Simulation summary

CoNbTiSi2 in I-4m2, at a pressure of 7.5 GPa by hybrid DFT (HSE06) → electronic DOS in a window of about ±0.2 eV centered on the Fermi energy 0.420 states/eV per atom, DOS spin polarization near EF 29.55 %, largest atomic spin magnetic moment 1.880 μ_B